Calculated properties

According to PBEsol, LaIn2O4 (Cmcm) has a B0 of 136 GPa. According to r2SCAN, tetragonal Ni3Cu5 (P4mm) (+2% uniaxial strain along [110]) has a lattice parameter along the a axis of 3.566 Å, a lattice constant c of 6.984 Å, a ρ of 9.236 g/cc, an average nearest-neighbour interatomic distance of 2.475 Å, a shortest Ni nearest-neighbour distance of 2.453 Å and a distance from nickel to the furthest atom in its first coordination sphere of 2.544 Å. At the AM05 level, hexagonal CaGaSn (P63/mmc) shows a N(E) within ~0.4 eV of EF of 0.176 states/eV per atom. According to PET-OMat-S (machine-learned potential), orthorhombic CdHgZn2S4 (Ama2) has a ΔEf of -0.58 eV/atom.